Mn3Fe5 (111) [Cmmm]
functional: r2SCAN
vacuum work function: 4.08 eV

La12Ni6Zn [Im-3], (110) surface, no spin
functional: r2SCAN
vacuum work function: 2.72 eV

A15 V3Ir (211)
functional: r2SCAN
vacuum work function: 4.30 eV

V2Rh5Si (041) [Pbam]
functional: r2SCAN
vacuum work function: 4.85 eV

YMnAl (110) [Imma]
functional: r2SCAN
vacuum work function: 3.52 eV

CaAg9Al2 [I41/amd], (110) surface
functional: r2SCAN
vacuum work function: 3.93 eV

Mn3Al (112) [I4/mmm]
functional: r2SCAN
vacuum work function: 4.60 eV

Fe5Si (11-20) [P-3m1]
functional: r2SCAN
vacuum work function: 4.76 eV

LaPdCuSi2 (112) [I-4m2]
functional: r2SCAN
vacuum work function: 3.92 eV

V3Te2 (001) [I4/mmm]
functional: r2SCAN
vacuum work function: 4.08 eV

ZrNbGa (001) [I4/mmm]
functional: r2SCAN
vacuum work function: 3.25 eV

Cs2MoI6 (110) [Fm-3m]
functional: r²SCAN+rVV10
vacuum work function: 5.73 eV

Zr4TaAl3 [I4/mcm], (101) surface
functional: r2SCAN
vacuum work function: 3.69 eV

Mn2Co3Si [P63/mmc], (10-12) surface
functional: r2SCAN
vacuum work function: 4.09 eV

Sc2NbNi9 (10-12) [P6_3/mmc], no spin
functional: r2SCAN
vacuum work function: 4.29 eV

Ti2NbSi (041) [Cmcm]
functional: r2SCAN
vacuum work function: 3.87 eV